Computed values

Formula  System  Method  Al-As distance [Å]
gaseous Al(AsH3)⁻  triplet, anion of: (arsine)aluminium  ωB97X-D3(BJ)  2.580